DFT results

- BAlN2 (P3m1): GW (G0W0 from PBE) calculated E_g (direct) 6.934 eV
- YZn3PAs2 (P-6m2), +2.25% biaxial strain in the (11-20) plane: HSE06@PBE calculated E_g (direct) 1.481 eV